First-principles data

Calculations on the reactant complex of the gas-phase reaction Ru(dmbd)(CO)2 + cyclo[NHSiH2NHSiH2] → RuH(cyclo[NSiH2NHSiH2])(dmbd)(CO)2 (singlet; second reactant: a molecular model of a silazane ring of two Si; surface modeled: silicon nitride; dmbd: 2,3-dimethylbutadiene) with ωB97X-D3(BJ) yield an internuclear distance R(Ru–Si) of the additional bond between the two reactant fragments of 2.42 Å, a Mayer bond order for the additional inter-reactant Ru-Si bond of 0.66, an internuclear distance R(Ru–H) of the additional bond between the two reactant fragments of 1.65 Å, a Mayer bond order for the additional inter-reactant Ru-H bond of 0.51 and a Hirshfeld fragment charge (first reactant) of 0.16 e.